First-principles data

[DFT-LDA] Heusler Co₂MnSn: DOS within ~0.2 eV of EF = 0.340 states/eV per atom, average Fermi velocity = 5.087 10⁵ m/s, spin polarisation near the Fermi level = 67.57 %, maximum site-projected spin moment = 3.012 μ_B; vs lab value: ordered moment = 3.6 μB (L2_1, for Mn)
[WC] BaRh2P2 in I4/mmm: DOS within ~0.2 eV of EF = 0.630 states/eV per atom
[HISS+SOC] Cu₂HgTiSSe₃ in Cm, +3% shear deformation between [001] and [010]: calculated Eg = 1.4 eV
[r2SCAN meta-GGA] ScAsS in P4/nmm: formation energy = -1.5 eV per atom
[DFT (PBEsol)] Sr₂AgAuO₄ in C2/m, +1% biaxial (100) strain at constant perpendicular cell length: energy relative to the unstrained structure = 1.790 meV/atom, mean in-plane stress (negative in compression) = 1.831 GPa
[PET-OMat-S (machine-learned potential)] CdGeN₂ in I-4m2: formation energy = 0.7 eV per atom
[HSE06 hybrid DFT] BeCdSeTe in Pmm2, under uniaxial strain of +1.5% in the [001] direction, other dimensions fixed: calculated Eg = 1.8 eV
[r2SCAN meta-GGA] Pd₅ZnAs in P4/mmm: volume = 15 Å^3/atom
[HSE03] CaNiAsN in P4/nmm: volume = 15 Å^3/atom
[r2SCAN meta-GGA] RbNaAg₂Te₂ in P-3m1: calculated direct band gap = 0.927 eV
[r2SCAN meta-GGA] Y₃Cu₂ in Cmmm: DOS within ~0.2 eV of EF = 0.868 states/eV per atom, orientationally averaged unscreened plasma frequency = 2.981 eV, directionally averaged resistivity–mean free path product = 19.67 10⁻¹⁶ Ω m²
[r2SCAN meta-GGA] ScPd₂Ag in P4/mmm: formation energy = -0.7 eV per atom